Computed values

Q: What does r2SCAN give for interstitial O next to interstitial O in cubic Y2O3 in Ia-3 (charge -2, C1 symmetry)?
A: The shortest O–O bond length at the defect is 1.484 Å, the average interatomic distance between the defect's O nearest to Y and its 4 neighbouring Y atoms is 2.203 Å and the total magnetic moment (spin contribution) is 0 μ_B.